DFT results

formula & symmetry & functional & remark & energy relative to the composition-weighted average of HgGeTe and HgSiTe in their P3m1 forms [meV/atom] \\
\hline
Hg₄SiGe₃Te₄ & No. 156 & HSE06 & doubtful: it includes the strain energy of another functional's geometry & 0.135 \\